Calculated properties

Q: What does r2SCAN give for monoclinic Mn2Ta5 [C2/m, No. 12]?
A: The bulk modulus is 225 GPa.